Calculated properties

| Compound | Symmetry | System | Theory | Calculated energy gap [eV] | expt. |
|---|---|---|---|---|---|
| Ga4NP2Sb | P3m1 | -2% uniaxial strain along [1-100] | HSE | 0.00 | - |
| tetragonal Mg2CuAu4 | #139 | - | optB86b-vdW | 0.00 | - |
| monoclinic Ru4CN2O | #10 | - | HSE | 0.00 | - |
| tetragonal Ca2OTe | #129 | - | HSE | 2.78 | - |
| NbGa | Cmcm | -0.5% biaxial strain in the (010) plane | TM | 0.00 | - |
| CrVO4-type AlPO4 | - | - | GW (G₀W₀@HSE06) | 8.89 | AlPO4 (phase not stated): optical gap = 8.1 eV |
| orthorhombic KTe | #55 | - | r²SCAN | 1.02 | - |
| tetragonal KHI2 | #140 | - | DD-r2SCANH | 5.95 | - |
| rhombohedral Bi2Se3 | #167 | - | HSE | 1.08 | Bi2Se3 (tetradymite type, R-3m): band gap = 0.28 eV |
| monoclinic ordered Ga0.5Al0.5As | #12 | on the lattice of GaAlP2 | HSE | 0.62 | - |
| Li2BeSiSe4 | I-4 | - | HSE | 3.57 | - |
| NbNiCo4 | F-43m | - | HSE | 0.00 | - |